Computed values

| compound | space group | theory | states at the Fermi level [per eV per atom] |
|---|---|---|---|
| MgAgInSn | Cm, no. 8 | r2SCAN | 0.31 |
| Ba3AgSn3 | C2/m, no. 12 | r2SCAN | 0.40 |
| PdCu14Si | Amm2, no. 38 | r2SCAN | 0.31 |
| BaY2Mg3 | P4/mmm, no. 123 | r2SCAN | 1.01 |
| Ir3Zn | I4/mmm, no. 139 | r2SCAN | 0.50 |
| MgIr2In2 | Immm | r2SCAN | 0.32 |
| EuRh2 | Fd-3m | r2SCAN | 1.68 |
| Pt4CuZn5 | P4/mmm, no. 123 | r2SCAN | 0.24 |
| VPd12Ga3 | P4/mmm, no. 123 | r2SCAN | 0.74 |
| Ti2FePt2CuAl2 | P-4m2, no. 115 | r2SCAN | 0.48 |
| SrMgSn3 | I-4m2, no. 119 | r2SCAN | 0.44 |
| Y2CuSn4 | Amm2, no. 38 | r2SCAN | 0.29 |
| Zr3CN2 | Immm, no. 71 | r2SCAN | 0.28 |
| Y2Rh2Ir3B4 | Fmmm, no. 69 | r2SCAN | 0.28 |
| MnPt2Au | P4/mmm | r2SCAN | 0.40 |
| Nb2Ni2Ir | P4/mbm, no. 127 | r2SCAN | 0.38 |